Task: estimate the r2SCAN result for MgZn3O4 [Pm].
Answer: mean Mg–neighbor distance (4 nearest neighbors) 1.963 angstrom